PBEsol run on rhombohedral B3Sn in R-3m, #166 (remark: without LO-TO splitting) finished: highest phonon wavenumber at q = 0 (without LO–TO splitting) = 795 1/cm
r²SCAN run on trigonal AgCu2Ru in P3m1, #156 (remark: without LO-TO splitting) finished: highest phonon wavenumber at q = 0 (without LO–TO splitting) = 241 1/cm
PET-OMat-S (machine-learned potential) run on hexagonal Li3P, +2% biaxial strain in the (0001) plane (remark: without LO-TO splitting) finished: highest phonon wavenumber at q = 0 (without LO–TO splitting) = 477 1/cm
PBEsol run on hexagonal BSiW2 in P-6m2, #187 (remark: without LO-TO splitting) finished: highest phonon wavenumber at q = 0 (without LO–TO splitting) = 699 1/cm